compound	symmetry	theory	remark	formation energy from the elements [eV per atom]	measured
SnFeLaBaO₆	Pc	r²SCAN+rVV10	not the ground state	-2.65	-
Ni₃Zr₂	Cmce	r²SCAN+rVV10	-	-0.37	-
Ca₂SeF₂	P3̄m1	HSE06	-	-3.27	-
AgAu8In3	R3m	PBEsol	-	-0.03	-
SnCu₂BeTe₄	I4̄	r²SCAN	-	-0.25	-
calcium peroxide	Fm3̄m	RPA@r²SCAN	doubtful: a missing or small moment may come from starting with too little spin, or none	-1.52	CaO2 (C11, I4/mmm): formation enthalpy = -652.7 kJ/mol (298.15 K)
Ti3TaCoAl5	P4mm	N12	doubtful: it includes the strain energy of another functional's geometry	-0.43	-
CdFeRh4Al2	P4/mmm	PBEsol	-	-0.55	-